DFT results

1. tetragonal AlBa$_{2}$OSr (P4/mmm): SevenNet-l3i5 (machine-learned potential) Hill-averaged shear modulus G$_{H}$ 15.79 GPa, isotropic Young's modulus in the Voigt–Reuss–Hill (VRH) scheme 40.33 GPa, C$_{11}$ 54.36 GPa, C$_{12}$ 15.47 GPa, C$_{13}$ 20.24 GPa, C$_{33}$ 50.18 GPa
2. rhombohedral Sb$_{3}$SnTe$_{4}$Y$_{8}$ (R$\bar{3}$m): MACE-MPA-0 (machine-learned potential) Hill-averaged shear modulus G$_{H}$ 31.59 GPa, isotropic Young's modulus in the Voigt–Reuss–Hill (VRH) scheme 79.59 GPa, C$_{11}$ 96.07 GPa, C$_{12}$ 29.44 GPa, C$_{13}$ 41.87 GPa, C$_{33}$ 78.60 GPa
3. hexagonal AgLa$_{5}$Pb$_{3}$ (P6$_{3}$/mcm): SevenNet-0 (machine-learned potential) Hill-averaged shear modulus G$_{H}$ 9.02 GPa, isotropic Young's modulus in the Voigt–Reuss–Hill (VRH) scheme 25.34 GPa, C$_{11}$ 62.82 GPa, C$_{12}$ 45.91 GPa, C$_{13}$ 34.56 GPa, C$_{33}$ 49.50 GPa
4. orthorhombic Co$_{3}$Cu (Pmmn): SevenNet-0 (machine-learned potential) Hill-averaged shear modulus G$_{H}$ 56.81 GPa, isotropic Young's modulus in the Voigt–Reuss–Hill (VRH) scheme 153.0 GPa, maximum phonon frequency at Γ (simulation cell) 265.3 cm-1, Poisson's ratio (Voigt–Reuss–Hill average) 0.347, v$_{L}$ (polycrystal) 5.168 km/s, transverse elastic wave velocity in the polycrystal 2.503 km/s
5. Co4Ni8Cu (C2/m): PET-OMat-S (machine-learned potential) Hill-averaged shear modulus G$_{H}$ 91.33 GPa, isotropic Young's modulus in the Voigt–Reuss–Hill (VRH) scheme 235.9 GPa, Poisson's ratio (Voigt–Reuss–Hill average) 0.291, v$_{L}$ (polycrystal) 5.854 km/s, transverse elastic wave velocity in the polycrystal 3.176 km/s, Debye temperature from elastic wave velocities 476.6 K
6. RbBrF (I4/mmm): SevenNet-l3i5 (machine-learned potential) Hill-averaged shear modulus G$_{H}$ 7.24 GPa, isotropic Young's modulus in the Voigt–Reuss–Hill (VRH) scheme 19.18 GPa, C$_{11}$ 28.15 GPa, C$_{12}$ 9.53 GPa, C$_{13}$ 11.39 GPa, C$_{33}$ 48.80 GPa
7. Ir4Rh4Zn4Al3In (P-42m): MACE-MPA-0 (machine-learned potential) Hill-averaged shear modulus G$_{H}$ 88.20 GPa, isotropic Young's modulus in the Voigt–Reuss–Hill (VRH) scheme 228.8 GPa, maximum phonon frequency at Γ (simulation cell) 311.4 cm-1, ΔH$_{mix}$ relative to IrRhZnAl (P$\bar{4}$3m) and IrRhZnIn (P$\bar{4}$3m) 17.22 meV atom⁻¹, Poisson's ratio (Voigt–Reuss–Hill average) 0.297, v$_{L}$ (polycrystal) 5.046 km/s
8. MgAg2SiTe3S (Cm): GGA-PBEsol Hill-averaged shear modulus G$_{H}$ 14.50 GPa, isotropic Young's modulus in the Voigt–Reuss–Hill (VRH) scheme 39.62 GPa, maximum phonon frequency at Γ (simulation cell) 437.9 cm-1, ΔH$_{mix}$ relative to MgAg$_{2}$SiTe$_{4}$ (I$\bar{4}$2m) and MgAg$_{2}$SiS$_{4}$ (I$\bar{4}$2m) 18.41 meV atom⁻¹, Poisson's ratio (Voigt–Reuss–Hill average) 0.366, v$_{L}$ (polycrystal) 3.661 km/s
9. tetragonal HfZn$_{8}$ (I4/mmm): MACE-MPA-0 (machine-learned potential) Hill-averaged shear modulus G$_{H}$ 34.28 GPa, isotropic Young's modulus in the Voigt–Reuss–Hill (VRH) scheme 91.08 GPa, C$_{11}$ 132.6 GPa, C$_{12}$ 60.78 GPa, C$_{13}$ 67.78 GPa, C$_{33}$ 139.9 GPa
10. ZnHgSeTe (C2): Stillinger-Weber (force field) Hill-averaged shear modulus G$_{H}$ 21.36 GPa, isotropic Young's modulus in the Voigt–Reuss–Hill (VRH) scheme 56.88 GPa, maximum phonon frequency at Γ (simulation cell) 300.1 cm-1, ΔH$_{mix}$ relative to Hg$_{2}$SeTe (I$\bar{4}$2m) and Zn$_{2}$SeTe (I$\bar{4}$2m) 7.333 meV atom⁻¹, Poisson's ratio (Voigt–Reuss–Hill average) 0.332, v$_{L}$ (polycrystal) 3.482 km/s
11. orthorhombic CV$_{3}$ (Pnma): SevenNet-0 (machine-learned potential) Hill-averaged shear modulus G$_{H}$ 58.52 GPa, isotropic Young's modulus in the Voigt–Reuss–Hill (VRH) scheme 162.2 GPa, Poisson's ratio (Voigt–Reuss–Hill average) 0.386, v$_{L}$ (polycrystal) 7.152 km/s, transverse elastic wave velocity in the polycrystal 3.080 km/s, Debye temperature from elastic wave velocities 464.6 K
12. tetragonal CaMgP (I4/mmm): DFT-LDA Hill-averaged shear modulus G$_{H}$ 49.76 GPa, isotropic Young's modulus in the Voigt–Reuss–Hill (VRH) scheme 118.5 GPa, C$_{11}$ 121.0 GPa, C$_{12}$ 49.70 GPa, C$_{13}$ 21.61 GPa, C$_{33}$ 146.7 GPa
13. trigonal Br$_{2}$I$_{4}$Sn$_{3}$ (P$\bar{3}$m1): rVV10 Hill-averaged shear modulus G$_{H}$ 7.18 GPa, isotropic Young's modulus in the Voigt–Reuss–Hill (VRH) scheme 18.97 GPa, C$_{11}$ 28.97 GPa, C$_{12}$ 13.20 GPa
14. rhombohedral ordered PdSe$_{1.25}$S$_{0.75}$ (R3): MACE-MPA-0 (machine-learned potential) Hill-averaged shear modulus G$_{H}$ 22.31 GPa, isotropic Young's modulus in the Voigt–Reuss–Hill (VRH) scheme 60.48 GPa, maximum phonon frequency at Γ (simulation cell) 276.8 cm-1, Poisson's ratio (Voigt–Reuss–Hill average) 0.356, v$_{L}$ (polycrystal) 3.902 km/s, transverse elastic wave velocity in the polycrystal 1.846 km/s
15. cubic Ba$_{4}$OS$_{3}$ (P$\bar{4}$3m): BEEF-vdW Hill-averaged shear modulus G$_{H}$ 4.90 GPa, isotropic Young's modulus in the Voigt–Reuss–Hill (VRH) scheme 13.96 GPa, maximum phonon frequency at Γ (simulation cell) 263.8 cm-1, ΔH$_{mix}$ relative to BaO (F$\bar{4}$3m) and BaS (F$\bar{4}$3m) 27.88 meV atom⁻¹, Poisson's ratio (Voigt–Reuss–Hill average) 0.424, v$_{L}$ (polycrystal) 3.251 km/s
16. trigonal F$_{6}$InMoZn (P312): MACE-MPA-0 (machine-learned potential) Hill-averaged shear modulus G$_{H}$ 12.54 GPa, isotropic Young's modulus in the Voigt–Reuss–Hill (VRH) scheme 33.22 GPa, C$_{11}$ 67.48 GPa, C$_{12}$ 34.10 GPa, C$_{13}$ 18.64 GPa, C$_{33}$ 33.49 GPa